First-principles data

crystal  system  functional  remark  maximum absolute ⁷¹Ga quadrupolar coupling constant C_Q among 10 sites where that atom is Ga [MHz]  standard deviation (1σ) of the magnitude of the ⁷¹Ga quadrupolar coupling constant C_Q over 10 sites where that atom is Ga [MHz]
amorphous InGaZnO4 of low density (5.53 g/cm³)  metal atom (of those within 4 Å) whose 1s level changes most at an O vacancy (charge +2)  HSE06 on r²SCAN geometries  such values missed their lab check; a learned potential made the glass; some sites include a lasting rearrangement of the glass  66.7  18.8